Simulation summary

Calculations on the nitrogen-on-oxygen substitutional defect in InGaZnO4 (amorphous, 3 K/ps cooling) (at an O site originally bonded to Ga at 1.88 Å, Zn at 2.02 Å, Zn at 2.10 Å, In at 2.29 Å, Fermi level at the conduction band minimum, against ½N2 and ½O2) with HSE06 (relaxed in HSE06) (remark: a learned potential made the glass; not checked against measurements, and a related check on crystals missed; one site in one model) yield a formation energy (charge 0) of 4.54 eV and a formation energy (charge -1) of 3.67 eV. Calculations on N2_ad → 2 N_ad on Mo(110) with a preadsorbed F layer of 10.7 atoms nm⁻² (1.12 nm² cell) with rev-vdW-DF2 (remark: this method missed its lab check on clean surfaces' barriers; the layer has a lower arrangement that the search missed; the layer rearranges into a higher form than its reference, and a lower one may exist) yield an energy of the transition state less that on the clean surface, both relative to the gas of 0.73 eV. Calculations on HN(CH3)2* dissociation to N(CH3)2* + H* on the RhAl(110) surface exposing both Al and Rh with r2SCAN+rVV10//rev-vdW-DF2 (remark: the same calculation in rev-vdW-DF2 missed its lab check) yield an activation barrier from the adsorbed reactant of 1.06 eV and an energy of the transition state relative to the gas-phase reactant of -0.14 eV. With r2SCAN on r2SCAN+rVV10 geometries, we obtain for an O atom (bonded to C, and to Hf of the surface) of intact adsorbed EtCOOH on hydroxylated m-HfO2(-111) slab with 2.3 singly coordinated and 2.3 bridge-bonded OH groups per nm² of surface (coverage 0.76 per nm²) (remark: at best metastable, as a reacted form is lower) a Bader charge of O (ground state) of -1.27 e, a Bader charge of O (with the core hole, counting its charge) of -0.74 e and an adsorbate's gain of Bader electrons with the core hole (which overstates the charge transfer) of 0.16. Calculations on C11b PdZr2 (r2SCAN structure) with PBEsol + Boltzmann transport with a constant relaxation time (remark: the same calculation in r2SCAN missed its lab check on Hall coefficients for a constant mean free path) yield an ordinary weak-field Hall coefficient at 295 K (negative if electron-like) (field along a) of 1.67 ×10⁻¹⁰ m³/C, an ordinary weak-field Hall coefficient at 295 K (negative if electron-like) (field along c) of -2.22 ×10⁻¹⁰ m³/C and an ordinary weak-field Hall coefficient at 295 K (negative if electron-like) (averaged over directions) of 0.371 ×10⁻¹⁰ m³/C. Calculations on Ni dissolved interstitially in low-k organosilicate glass (SiCOH) with two CH3 groups for every three Si (charge +2, Fermi level at mid-gap, mean over cells' lowest sites) with HSE06 on r2SCAN geometries (remark: not checked against measurements; the glass is a bond-switching model) yield a solution energy (against a free Ni atom) of -0.03 eV. With r2SCAN ΔSCF on r2SCAN+rVV10 geometries, we obtain for an F atom (in C2HF3O2; bonded to C; one of 3 alike) of reacted CF3COOH (inserted into a surface Si-Si bond) on Si(100)-(2×1):Cl with Cl–Si–Si–Cl dimers (coverage 0.85 per nm²) (remark: other products may be lower) a core-level F 1s binding energy (from the vacuum level of the adsorbate-free surface, calibrated to one measured line) of 693.14 eV. With RPBE, we obtain for Al5 cluster on Co(0001) (lowest heaped or upright form) a shortest Al-Al distance within the cluster of 2.67 Å, a shortest distance to a surface Co atom of 2.37 Å, a net Bader charge on the cluster of 3.06 e, a net Hirshfeld spin moment on the cluster of 0.3 μB and an adhesion energy against the free cluster frozen in this shape (positive if bound) of 8.83 eV. Calculations on the reaction MoCl5 → MoCl4* + Cl* at a full inhibitor layer of (dimethylamino)trimethylsilane (bound by SiMe3(NMe2) + H* → SiC3H9* + C2H7N; 3.9 per nm²), less one molecule per cell, on OH-terminated amorphous Ta2O5 (4.7 OH nm⁻²) (1.27 nm² cell) with HSE06-D3(BJ)//r2SCAN+rVV10 (remark: not checked against measurements; a higher saddle may lie on the way; an unconfirmed saddle; one patch of a glass that a learned potential made; the slab has a lower form) yield a transition-state energy (relative to the separated reactants) of -0.06 eV and an activation barrier (from the adsorbed state) of 0.62 eV. With ωB97X-D3(BJ), we obtain for the gas-phase ligand-exchange reaction WCl6 + Al(C2H5)3 → W(C2H5)Cl5 + Al(C2H5)2Cl a reaction entropy at 298 K and 1 bar of 23.7 J/(mol K) and a zero-point contribution to the reaction enthalpy of 3.7 kJ/mol. Calculations on Mg on Al's site in Al3Sc (space group Pm-3m) with DFT-r2SCAN (remark: not checked against measurements) yield a solution energy (against bulk Mg and bulk Al) of 0.50 eV. With ωB97M-V//ωB97X-D3(BJ), we obtain for the Au⁺ + O + 2e⁻ channel of gas-phase AuO electron ionization (remark: not checked against measurements; includes a large, rough spin-orbit shift) a thermochemical threshold energy at 0 K of 11.06 eV. Calculations on the Hf-Au compound HfAu (space group No. 129) (r2SCAN structure) with HSE06 + Boltzmann transport with a constant mean free path (remark: the same calculation in r2SCAN missed its lab check) yield an apparent carrier density from the size of the mean Hall coefficient at 295 K of 5.96 ×10²² cm⁻³ and a Hall mobility at 295 K per nm of mean free path of 0.709 cm²/(V s). Calculations on Cr(CO)6 adsorbed on a free monolayer of MoS2 (coverage 0.72 per nm², intact) with ωB97M-V//r2SCAN+rVV10 (remark: not checked against measurements) yield an adsorption energy (negative if bound) of -0.42 eV. Calculations on Ni(CH3N(CH3)CH2CHN(CH3)CH3) adsorbed on Si-terminated NiSi2(111) with r2SCAN+rVV10//rev-vdW-DF2 (remark: the same calculation in rev-vdW-DF2 missed its lab check) yield a formation energy (against Ni(s), CH4(g), NH3(g) and H2(g)) of 4.82 eV. Calculations on gaseous IrHCl2 with PBE0-D3(BJ) yield a dipole moment of 0.19 D, a HOMO energy of -7.57 eV, a computed HOMO-LUMO gap of 2.95 eV, a zero-point energy of 24.2 kJ/mol, a standard entropy at 298 K of 320 J/(mol K) and a harmonic wavenumber of the strongest infrared band of 426 cm-1. Calculations on nitrogen interstitial in the subsurface region of tetragonal MoSi2(112) (Si-terminated) (the most weakly bound atom of an adsorbed layer of 4.8 N atoms/nm² (4 per cell), with the others left on the surface, most stable site up to 2.15 Å deep) with BEEF-vdW on rescaled rev-vdW-DF2 geometries (remark: the same calculation in rev-vdW-DF2 missed its lab check on pure metals) yield an energy relative to N on the surface of 1.64 eV. With ωB97X-D3(BJ), we obtain for the bimolecular gas-phase insertion step SiCl2 + TiI4 → Ti(SiCl2I)I3 (remark: a species has a lower, rearranged form) a Ti-I distance (broken bond, in the product) of 4.02 Å, a Ti-I Mayer bond order (broken bond, in the product) of 0.07, a Ti-Si distance (new bond in the product) of 2.49 Å, a Ti-Si Mayer bond order (new bond in the product) of 0.89, a Si-I distance (new bond in the product) of 2.41 Å and a Si-I Mayer bond order (new bond in the product) of 1.18. Calculations on 2,2,6,6-tetramethyl-3,5-heptanedione (enol) adsorbed on amorphous Si3N4 surface with 4.3 NH2 nm⁻² and 4.3 NH nm⁻² (2.33 nm² cell) with transition-state theory on ωB97M-V//r2SCAN+rVV10 (remark: not checked against measurements; one patch of a glass that a learned potential made; the slab has a lower form) yield a Arrhenius activation energy of molecular desorption (250 °C) of 0.86 eV, a log10 of the rate constant of molecular desorption in s⁻¹ (150 °C) of 7.7, a log10 of the rate constant of molecular desorption in s⁻¹ (250 °C) of 9.7, a log10 of the rate constant of molecular desorption in s⁻¹ (350 °C) of 11.0 and a log10 of the rate constant of molecular desorption in s⁻¹ (450 °C) of 11.9. Calculations on the reaction RuCp2 → C10H9Ru* + H* (by C-H scission; RuCp2 = bis(cyclopentadienyl)ruthenium) at a full inhibitor layer of acetic acid (bound by AcOH → C2H3O2* + ½ H2; 7.6 per nm²) on clean Ru(0001) (1.57 nm² cell, gas at 10 Pa) with transition-state theory on optB88-vdW//r2SCAN+rVV10 (remark: not checked against measurements; from a constrained structure, not a true saddle; the final products' energy is unknown; the inhibitors move aside, over an unknown barrier; with estimated vibrations) yield a log10 of the net rate per site in s⁻¹, ignoring competing reactions (150 °C) of -72.1, a log10 of the net rate per site in s⁻¹, ignoring competing reactions (250 °C) of -58.4 and a log10 of the net rate per site in s⁻¹, ignoring competing reactions (350 °C) of -49.0. Calculations on gaseous Se(SH)2 (name: bis(sulfanyl)selenium) with B2GP-PLYP-D3(BJ)//ωB97X-D3(BJ) (remark: not checked against measurements) yield a vertical ionization energy of 9.36 eV, an adiabatic ionization energy of 8.52 eV, an adiabatic electron affinity of 1.19 eV and an anion vertical detachment energy of 2.42 eV. Calculations on the isolated neutral Lu–Bi diatomic system (lowest electronic state found, relative to the separate atoms) with scalar-relativistic PBE0 (remark: not checked against measurements; lacks spin-orbit coupling, which matters here) yield an interaction energy (2 Å apart) of 4.221 eV, an interaction energy (2.2 Å apart) of 0.300 eV, an interaction energy (2.4 Å apart) of -1.403 eV and an interaction energy (2.6 Å apart) of -1.911 eV. Calculations on an O atom (bonded to 2 In and 1 Ga; 2.93 Å from the defect) at an O vacancy holding one H (charge +1; as H on metal; the missing O was bonded to 3 In and 1 Ga; nearest metals In at 2.0 Å, Ga at 2.0 Å, In at 2.7 Å, In at 3.3 Å and Ga at 3.6 Å) in amorphous InGaZnO_x (In/Ga/Zn molar ratio 2/1/1) with HSE06 on r2SCAN geometries (remark: such values missed their lab check; a learned potential made the glass) yield a quadrupole coupling C_Q of ¹⁷O of 4.56 MHz. Calculations on the point defect H(i) in wurtzite cadmium selenide (with the pure elements as reservoirs) with DFT-HSE06 (remark: not checked against measurements) yield a formation energy with Fermi level in mid gap of 0.64 eV, a most stable charge with Fermi level in mid gap of 1 e and a formation energy with Fermi level at valence band top (charge +1) of -0.15 eV.